First-principles data

According to r2SCAN+rVV10, the thallium promethium bismuth sulfide Tl4Pm3BiS8 in No. 166 has a ΔH_f of -1.4 eV/atom.